Computed values

| Compound | Symmetry | Case | Method | Remark | Result |
|---|---|---|---|---|---|
| a-In–Ga–Zn–O with cation ratio In:Ga:Zn = 3:2:1 | - | Ga atom (bonded to 4 O at 1.82 to 1.89 Å) (the lower in coupling of 2 such), quenched structure 5, no defects | r2SCAN with semicore states | such values missed their lab check; a learned potential made the glass | ⁷¹Ga NMR quadrupolar coupling parameter C_Q -22.3 MHz |
| α-aluminum(III) oxide | R-3c, no. 167 | (Zn<sub>Al</sub>–Ga<sub>Al</sub>) defect complex, charge 0, spin 1/2, about C1 symmetry, nucleus: Ga with 6 O at 1.89 to 2.09 Å, part of the defect, 4.26 Å from the atom with the most spin | r2SCAN on HSE06 geometries | HSE06, which gave the structure, may spread the hole too far; the isotropic part lacks core polarization; in a test radical the isotropic part was over 25% off the all-electron value | A<sub>iso</sub>(⁶⁹Ga) -16.3 MHz; axial hyperfine coupling constant b of ⁶⁹Ga (with A∥ = a + 2b) 0.24 MHz |
| hexagonal gallium mononitride | - | (S<sub>N</sub>–B<sub>Ga</sub>) defect complex, most stable configuration of each charge state | HSE06 | not checked against measurements | ΔE^f (q = +1, E<sub>F</sub> = E<sub>v</sub>, hydrostatic, ΔV/V<sub>0</sub> = -1.5%) -5 meV; ΔE^f (q = +1, E<sub>F</sub> = E<sub>v</sub>, hydrostatic, ΔV/V<sub>0</sub> = +1.5%) 3 meV; E<sub>form</sub>(ε<sub>biax</sub> = -2%) − E<sub>form</sub>(ε<sub>biax</sub> = 0), (001) plane, q = +1, E<sub>F</sub> = E<sub>V</sub> 82 meV; E<sub>form</sub>(ε<sub>biax</sub> = +2%) − E<sub>form</sub>(ε<sub>biax</sub> = 0), (001) plane, q = +1, E<sub>F</sub> = E<sub>V</sub> 43 meV; strain-induced shift in formation energy for the lowest-energy defect orientation, uniaxial stress along [100], -1% strain, q = +1, E<sub>F</sub> = E<sub>VBM</sub> 8 meV; strain-induced shift in formation energy for the lowest-energy defect orientation, uniaxial stress along [100], +1% strain, q = +1, E<sub>F</sub> = E<sub>VBM</sub> -1 meV |
| OH-terminated α-cristobalite SiO<sub>2</sub>(101) with 4.9 single Si-OH groups per nm² | - | band of the O-H stretch of weakly hydrogen-bonded OH bonded to Si (one mode per cell) at the reacting site before the step O-HfBr3* + H2S → O-HfBr2(SH)* + HBr (earlier: HfBr4 binds at O-H and loses Br as HBr), simulation cell of 1.6 nm² | HSE06-D3(BJ) | - | average length of the stretching bonds 0.966 Å |
| amorphous Ga-Zn-O with Ga:Zn = 1:5 | - | Ga atom (neighbours O at 1.80, 1.83 and 1.89 Å; H at 1.58 Å; nearest metal Zn at 2.82 Å; 1.58 Å from the defect) at an O vacancy holding one H (charge 0; as H on metal; the missing O was bonded to 2 Ga and 1 Zn; nearest metals Ga at 1.8 Å, Ga at 1.8 Å, Zn at 1.9 Å, Zn at 3.3 Å and Zn at 3.4 Å) | HSE06 on r2SCAN geometries | a learned potential made the glass; it may ionize in a larger cell; this form is never the stable one in HSE06 | integrated s spin density within the atom's PAW sphere 0.001 electrons; p-electron spin moment of the atom within its PAW sphere 0.007 electrons; d-orbital spin population in the atom's PAW sphere 0.009 electrons |
| product complex of the vapor-phase ligand redistribution RuF5 + SiCl4 → RuClF4 + SiCl3F | - | quartet | PBE0-D3(BJ)//ωB97X-D3(BJ) | not checked against measurements | enthalpy relative to the separated reactants at 298 K -147.2 kJ mol⁻¹ |
| [Bi(C<sub>10</sub>H<sub>12</sub>N<sub>2</sub>O<sub>8</sub>)(H<sub>2</sub>O)<sub>2</sub>]⁻ dissolved in water | - | dodecahedral, singlet, ligand bound by 2 amine N and 4 carboxyl O; ligand, in any protonation state: ethylenediaminetetraacetate | B3LYP-D4/C-PCM with no outer waters | - | min. Bi–O bond length (ligand carboxyl O) 2.377 Å; maximum Bi–O(carboxyl) bond distance 2.485 Å; r(Bi–N_amine) 2.561 Å; Bi–OH₂ distance 2.770 Å |
| a-In–Ga–Zn–O with cation ratio In:Ga:Zn = 1:4:1 | - | O atom (neighbours Ga at 1.82 Å (which has 4 O), Ga at 1.88 Å (5 O), Zn at 2.06 Å (5 O)), defect-free quenched configuration #8, spectral broadening 1 eV, measured ZnO peak used as the energy calibration standard | r2SCAN with a full core hole | such values missed their lab check; a learned potential made the glass | leading-edge position of the O K-edge XAS at σ<sub>abs</sub> = 0.25 Mb 532.23 eV; centroid energy of the O K-edge absorption spectrum between 528 and 548 eV 538.80 eV; location of the 1st of 2 maxima in the O K-edge absorption cross-section 535.0 eV; O K-edge absorption peak energy (2nd of 2 peaks) 538.1 eV |
| interstitial Sc in a-SiN:H with 20 at.% H | - | q = +3, ensemble mean over amorphous models, lowest-energy site in each | r2SCAN | this method missed its lab check; the glass is a bond-switching model | separation of the scandium atom from its closest neighbor 2.15 Å |
| reaction 1/2 [CoCl2]2(g) + 22/3 SiH2Cl2(g) → CoSi2(s) + 2/3 SiCl4(g) + 14/3 SiHCl3(g) + 5 H2(g) | - | - | rev-vdW-DF2 | this method missed its lab check, putting depositions too far uphill | reaction energy without zero-point or thermal corrections -4.24 eV; reaction Gibbs energy at 200 °C with all gaseous species at partial pressures of 1 bar -5.03 eV; reaction Gibbs energy at 300 °C with all gaseous species at partial pressures of 1 bar -5.16 eV; reaction Gibbs energy at 400 °C with all gaseous species at partial pressures of 1 bar -5.30 eV |
| amorphous In-Zn oxide (In:Zn = 1:3) | - | O atom (bonded to 3 In and 1 Zn at 2.08 to 2.35 Å), defect-free, quenched sample 5 | r2SCAN with semicore states | such values missed their lab check; a learned potential made the glass | oxygen-17 quadrupolar coupling C_Q 2.08 MHz |
| amorphous In-Zn-O with In:Zn = 2:1 | - | O atom (bonded to 2 In and 2 Zn; 3.86 Å from the defect) at interstitial H (charge +1; as a hydroxyl; nearest metals Zn at 2.4 Å, In at 2.6 Å, In at 2.8 Å, In at 2.9 Å and In at 3.0 Å) | HSE06 on r2SCAN geometries | such values missed their lab check; a learned potential made the glass; the structure isn't a minimum in HSE06; the sign means little, as η is near 1 | oxygen-17 quadrupolar coupling C_Q 2.49 MHz |
| gaseous AuMe(C2H4) | - | name: (ethylene)(methyl)gold | binary-encounter-Bethe (BEB) theory on G0W0 levels//ωB97X-D3(BJ) | not checked against measurements | Maxwellian electron-impact ionization rate coefficient at T<sub>e</sub> = 2 eV 5.9e-16 m³/s; Maxwellian electron-impact ionization rate coefficient at T<sub>e</sub> = 3 eV 4.3e-15 m³/s; Maxwellian electron-impact ionization rate coefficient at T<sub>e</sub> = 5 eV 2.5e-14 m³/s; Maxwellian electron-impact ionization rate coefficient at T<sub>e</sub> = 10 eV 1.2e-13 m³/s |
| clean Ge(111)-2×2 adatom surface | - | neutral Sb atom on Ge's site, surface supercell of 1.66 nm² | HSE06-D3(BJ)//r2SCAN+rVV10 | r2SCAN+rVV10 missed its lab check | E<sub>seg</sub>(L6→adatom), negative for favourable segregation -0.93 eV; segregation energy from the sixth atomic layer to the top atomic layer (a site that bears an adatom), negative if favourable -0.87 eV; segregation energy from layer 6 to a threefold site in the outermost layer, negative if favored -1.04 eV; E<sub>seg</sub> (layer 6 → layer 3), negative if favorable -0.31 eV |
| intermediate of the gas-phase ligand exchange Cu(hfac)(vtms) + BH3 → CuH(vtms) + BH2OC(CF3)(CHC(CF3)(O)) | - | singlet, with both the old and the new bonds; hfac: hexafluoroacetylacetonate, vtms: vinyltrimethylsilane, SiC5H12 | ωB97X-D3(BJ) | - | Cu-O internuclear distance for the bond broken in going from reactants to products 2.08 Å; copper-oxygen bond order from Mayer analysis for the bond that the reaction breaks 0.28; B-H internuclear distance for the bond broken in going from reactants to products 1.27 Å; boron-hydrogen bond order from Mayer analysis for the bond that the reaction breaks 0.63; d(Cu–H) for the bond formed by the reaction 1.74 Å; Mayer bond order of the Cu–H bond formed in the reaction 0.33 |
| zinc-blende GaAs | F-43m | P on Ga's site, charge +2, Td symmetry, atom: the defect's P, with 4 As as neighbours | r2SCAN | - | largest principal self-force constant with all other atoms frozen 11.0 eV/Å²; self-force constant along the middle principal axis with the rest of the lattice frozen 11.0 eV/Å²; on-site force constant along the softest direction (all other atoms fixed) 10.9 eV/Å² |
| SiCl3OCH(CH2N(CH3)2)(CH3) adsorbed on Ni/Si-terminated NiSi(010) (axes b < a < c) | - | - | rev-vdW-DF2 | the surface itself rearranges | change in zero-point vibrational energy (ZPVE) upon adsorption 0.04 eV; sum of net atomic Bader charges over the adsorbate -0.08 e; ΔΦ (after minus before adsorption) at one adsorbate per 1.73 nm² -0.77 eV; highest harmonic vibrational frequency of the adsorbate 3047 cm-1 |
| B-Nb2O5 | C2/c | Co on Nb's site | r2SCAN with HSE06 band edges | less sure for a partly filled d or f shell; the host's gap is unsure; this method missed its lab check | transition level ε(−3/−2) measured from the VBM 2.76 eV; transition level ε(−3/−2) measured down from the CBM 1.30 eV |
| a Si dangling bond (backed by three C) near the interface of SiO2 on 4H-SiC(11-20) | - | 0.8 Å into the 4H-SiC from interface 1, total charge 0, reaction: Si-H + H2O → Si-OH + H2 | HISS | one path at one site in one model; more than one step, with one saddle converged; the products have a lower arrangement; not checked against measurements | reverse reaction barrier 0.52 eV |
| bare In0.5Ga0.5As(110) | - | etch step COF2(g) → COF (on 1 As) + F (on 1 In) (COF2 breaking its C-F bond), 1.46 nm² cell | r2SCAN+rVV10 | its k-points omit Γ, so the gap may be too wide; the alloy is an ordered stand-in; the saddle covers only a later part of the step | calculated transition-state bandgap of the thin slab with surface states 1.62 eV |
| isolated Ti atom on suspended defect-free single-layer 2H-WSe<sub>2</sub>, strained 4% biaxially in tension | - | as adsorbed, periodic sheet model with 81 atoms | r2SCAN+rVV10 | the spin state depends on the k-mesh | HOMO energy relative to the vacuum level on the atom's side -3.86 eV; lowest unoccupied molecular orbital (LUMO) energy with respect to the vacuum on the atom's side of the sheet -3.75 eV |
| perfect crystal of L12 Al3Sc | - | tensile test along the (210) normal at 0 K with fixed in-plane lattice parameters and no shear, slip prevented by using the smallest cell, tension taken as positive | r2SCAN | - | normal stress at 0% strain 0.0 GPa; normal stress at 3% strain 5.2 GPa; normal stress at 6% strain 9.1 GPa; normal stress at 9% strain 11.5 GPa; normal stress at 12% strain 13.3 GPa; normal stress at 15% strain 14.8 GPa |
| reaction H2* + Cl* → HCl* + H* on Si-terminated tetragonal WSi2(112) precovered with 8.0 Cl per nm² | - | A = 1.24 nm² | harmonic transition-state theory on r2SCAN+rVV10//rev-vdW-DF2 | the same calculation in rev-vdW-DF2 missed its lab check on clean surfaces' barriers; the surface itself rearranges; the layer rearranges into a lower form than its reference; the layer has a lower arrangement that the search missed; the barrier may be too high, as the path starts above the reactants' lowest state; may include a further rebuilding of the surface; DFT didn't follow the whole path | base-10 logarithm of the per-site forward rate constant in s⁻¹ at 200 °C and unit coverages -4.8; base-10 logarithm of the per-site forward rate constant in s⁻¹ at 300 °C and unit coverages -2.4; base-10 logarithm of the per-site forward rate constant in s⁻¹ at 400 °C and unit coverages -0.8 |
| one Hf atom on free-standing monolayer h-BN with a 21.8° tilt boundary of pentagons and heptagons, with N-N bonds | - | where it lands from above, in a periodic sheet of 96 atoms | r2SCAN+rVV10 | the cell has a second, opposite boundary | HOMO energy relative to the vacuum level on the atom's side -3.74 eV; lowest unoccupied molecular orbital (LUMO) energy with respect to the vacuum on the atom's side of the sheet -2.42 eV |
| diamond (carbon) | - | (V<sub>C</sub>–Se<sub>C</sub>) defect complex, lowest-energy state along the hop path | r2SCAN | depends on the cell's size; a rival form or path lies close; this method missed its lab check | relaxation volume in charge state 0 5.2 Å^3 |
| monolayer of MoS2 | - | one impact of a neutral 25 eV Cl atom, incident along the normal, on a line that passes 1.44 Å from S at the top and 1.89 Å from S at the top, slab at 0 K, at the moment of the greatest force on the projectile | r2SCAN molecular dynamics | one trajectory, not a mean | force on the bombarding species 21.7 eV/Å; distance between the projectile and the nearest S atom 1.60 Å; projectile depth below the topmost host atom (negative if above) -0.63 Å |
| amorphous In-Zn-O with In:Zn = 1:2 | - | mean spectrum of 8 random O atoms, defect-free quenched configuration #1, spectral broadening 1 eV, measured ZnO peak used as the energy calibration standard | r2SCAN with a full core hole | not checked against measurements; a learned potential made the glass | O K-edge XANES peak height (absolute cross section, peak 1 of 2) 0.95 Mb; O K-edge XANES peak height (absolute cross section, 2nd of 2 peaks) 0.74 Mb |
| baddeleyite (zirconium(IV) oxide) | - | (F<sub>O</sub>–Al<sub>Zr</sub>) defect complex, charge +1, spin 1/2, on the O site with 3 Zr at a mean 2.09 Å, about C1 symmetry, nucleus: Zr with 7 O at 2.03 to 2.32 Å, 2.13 Å from the atom with the most spin | HSE06 | a lower, rearranged state exists; the isotropic part lacks core polarization | axial hyperfine parameter b of ⁹¹Zr (defined by A∥ = a + 2b) 0.58 MHz |
| MoCp2 adsorbed on Si-terminated Mo5Si3(110) | - | - | rev-vdW-DF2 | - | sum of net atomic Bader charges over the adsorbate -0.10 e; ΔΦ (after minus before adsorption) at one adsorbate per 1.68 nm² -1.09 eV; highest harmonic vibrational frequency of the adsorbate 3148 cm-1 |
| Hf<sub>0.5</sub>Zr<sub>0.5</sub>O<sub>2</sub>:Ba (6.25 cat%) in the monoclinic P21/c phase with compensating V_O on 3.12% of sites | - | in-plane lattice fixed to the polar phase's (111) plane at -2% biaxial strain, most stable orientation of this phase, one Hf<sub>15</sub>Zr<sub>15</sub>Ba<sub>2</sub>O<sub>62</sub> special quasirandom structure | r2SCAN | not checked against measurements | relative energy (polar Pca2_1 film = 0) 22.5 meV per formula unit |
| amorphous In-Ga oxide (In:Ga = 3:1) | - | Ga atom (bonded to 4 O; 3.45 Å from the defect) at an O vacancy (charge 0; the missing O was bonded to 3 In and 1 Ga; nearest metals Ga at 1.6 Å, In at 2.0 Å, In at 2.3 Å, In at 2.7 Å and Ga at 3.4 Å) | LAK on r2SCAN geometries | such values missed their lab check; a learned potential made the glass; it may ionize in a larger cell | ⁷¹Ga NMR quadrupolar coupling parameter C_Q 11.7 MHz |
| amorphous Ga-Zn oxide (Ga:Zn = 1:2) | - | Ga atom (bonded to 4 O; 3.12 Å from the defect) at an O vacancy (charge +2; the missing O was bonded to 1 Ga and 3 Zn; nearest metals Zn at 2.1 Å, Zn at 2.3 Å, Zn at 2.5 Å, Ga at 3.1 Å and Zn at 3.3 Å) | r2SCAN | not checked against measurements; a learned potential made the glass; includes a lasting rearrangement of the glass; without the cell's charged background, about 0.2 eV higher per unit of positive charge; with the core hole its sign may differ | Ga 1s binding energy shift in the initial-state approximation, relative to the Ga mean in the pristine film 0.25 eV; Ga 1s binding energy shift in the initial-state approximation, relative to the same atom without the defect 0.42 eV |